With r²SCAN+rVV10, we obtain for the reaction As-Se + H2O → As-OH + H-Se of one molecule with one As-Se bond in As2Se3 (amorphous) (in the transition-state structure for one 2.52 Å bond of the attacked AsSe3 unit, selected for a low-energy TS, the leaving Se bridging 2 As at an angle of 87°) (remark: a learned potential made the glass) a Bader charge of the attacked As of 0.88 e, a Bader charge of the leaving Se of -0.44 e, a Bader charge of the molecule's O of -1.16 e and a Bader charge of the transferred H of 0.31 e.